First-principles data

## zirconium titanium indium carbide ZrTiInC (P-6m2), neutral N interstitial (N(i)), 32-atom cell, from the pure elements
PET-MAD-S 1.6 (machine-learned potential) results
formation energy: -0.57 eV

## InAlPAs (R3m), neutral Al vacancy (V(Al)), under -1.5% of biaxial strain in the (0001) plane (on the ordered crystal's own axes), 28-atom cell, from the pure elements
DFT (PBEsol) results
formation energy: 2.46 eV